{"compound": "Ag", "space_group": "Fm-3m", "system": "midpoint of the slip by 1/6[11-2] on (111), in a short supercell", "method": "r²SCAN", "remark": "rough", "expansion normal to the fault [Å]": 0.08}
{"compound": "amorphous In-Ga-Zn oxide (In:Ga:Zn = 2:2:1)", "system": "Ga atom (bonded to 5 O at 1.82 to 2.10 Å), defect-free, quenched sample 7", "method": "LAK on r2SCAN geometries", "remark": "such values missed their lab check; a learned potential made the glass", "quadrupole coupling C_Q of ⁷¹Ga [MHz]": 13.5}
{"compound": "clean (111) surface of copper", "system": "reaction Hf(MeCp)2Me(OMe) → Hf(MeCp)2(OMe)* + Me* (Hf(MeCp)2Me(OMe) = methoxo(methyl)bis(methylcyclopentadienyl)hafnium) at a full inhibitor layer of butanethiol (bound by BuSH → C4H9S* + ½ H2; 6.1 per nm²), less one molecule per cell,, 1.48 nm² cell, gas at 10 Pa", "method": "transition-state theory on optB88-vdW//r2SCAN+rVV10", "remark": "not checked against measurements; a lower path may exist; a product has no bond to the surface, and might desorb; a surface atom is drawn up, over an unknown barrier; an unconfirmed saddle; with estimated vibrations", "log10 of the reverse rate constant in s⁻¹ (250 °C)": 1.7}
{"compound": "sinoite (disilicon dinitride oxide)", "system": "gold at an interstitial site, in the growth that favours it most, with chemical potentials relative to the elements of 0 eV for Au", "method": "r2SCAN with HSE06 band edges", "remark": "a lower state may be missing; not checked against measurements", "formation energy with Fermi level at valence band top (charge +1) [eV]": 0.81, "formation energy with Fermi level at valence band top (charge 0) [eV]": 4.41, "formation energy with Fermi level at valence band top (charge -1) [eV]": 8.40, "formation energy with Fermi level in mid gap [eV]": 4.12}
{"compound": "reaction of HF with Si(OH)(AsH2)(SiH3)2 in water to give SiF(OH)(AsH2)(SiH3) and SiH4", "system": "undissociated molecules at 1 mol/L in pure water, no explicit solvent", "method": "ωB97M-V/SMD//B3LYP-D4", "remark": "checked against only a few measurements; the continuum hydrates HF too weakly", "Gibbs energy of reaction at 25 °C [kJ/mol]": -140.8, "electronic energy of reaction [kJ/mol]": -134.0}
{"compound": "clean (-111) surface of monoclinic HfO2", "system": "ordered monolayer of the amine C4H11N (R-NH2 → RNH2*, R = butyl), 4.58 molecules per nm², 2 per cell", "method": "r2SCAN+rVV10 on rev-vdW-DF2 geometries", "remark": "this kind of calculation missed its lab check; such changes were mostly too negative", "change in work function on coating (the step in the vacuum level, with no band bending) [eV]": -2.68}
{"compound": "the gas-phase reaction Ru(EtCp)(dmpd) + Si(NH2)4 → Ru(NHSi(NH2)3)(dmpd) + EtCpH", "system": "second reactant: a molecular model of an amino group; surface modeled: silicon nitride; EtCpH: 1-ethylcyclopentadiene, dmpd: 2,4-dimethylpentadienyl", "method": "ωB97X-D3(BJ)", "remark": "the new group bends back onto the metal, which a surface may not allow", "reaction entropy at 298 K and 1 bar [J/(mol K)]": 28.9, "zero-point contribution to the reaction enthalpy [kJ/mol]": -2.2}
{"compound": "wurtzite gallium(III) nitride", "system": "antisite nitrogen on the gallium sublattice, charge -1, spin 1/2, about Cs symmetry, nucleus: N with 3 Ga at 1.85 to 1.86 Å, 2.65 Å from the atom with the most spin", "method": "DD-PBE0 on HSE06 geometries", "isotropic ¹⁴N hyperfine coupling a [MHz]": 13.6, "axial ¹⁴N hyperfine coupling b (A∥ = a + 2b) [MHz]": 3.04, "quadrupole coupling eQVzz/h of ¹⁴N [MHz]": -2.10, "net spin on the atom (in its Voronoi cell) [electrons]": 0.057}
{"compound": "Dy-doped tetragonal (P42/nmc) ZrO2 with Dy on 6.25% of cation sites and compensating vacancies on 1.56% of O sites", "system": "stress-free, one quasi-random Zr30Dy2O63 cell", "method": "r²SCAN", "remark": "not checked against measurements", "mean optical permittivity": 5.02}
{"compound": "AlH3(NMe3) adsorbed on bare Rh(111)", "system": "coverage 1.01 per nm², intact", "method": "r2SCAN+rVV10", "remark": "partly dissociated, with a bond stretched by over 18%", "deformation energy of the surface [eV]": 0.33, "deformation energy of the adsorbate [eV]": 1.54, "interaction energy of the deformed adsorbate and surface [eV]": -6.45, "nonlocal dispersion term of the adsorption energy [eV]": -0.56}
{"compound": "H interstitial in amorphous In-Zn-O (In:Zn = 5:1)", "system": "174-atom sample no. 2, Fermi level at the conduction band minimum, against ½H2", "method": "DD-PBE0", "remark": "a learned potential made the glass; not checked against measurements", "formation energy at the most stable site (charge +1) [eV]": -1.34, "formation energy at the most stable site (charge -1, counting only the hydride at -1) [eV]": 0.95, "formation energy at the most stable site (charge -1, as a hydroxyl beside two trapped electrons) [eV]": 0.23}
{"compound": "a-SiO2 with OH coverage of 4.1 nm⁻²", "system": "C atom (in a molecule with no bond to the surface; bonded to H and 2 N) of intact adsorbed imidazole, coverage 0.69 per nm²", "method": "HSE06 ΔSCF on r2SCAN+rVV10 geometries", "remark": "its lab check passed, but had no case like this; one small patch, and a learned potential made the glass; the surface is metastable, as it has a lower form", "core-level C 1s binding energy (from the vacuum level of the adsorbate-free surface, calibrated to one measured line) [eV]": 291.91}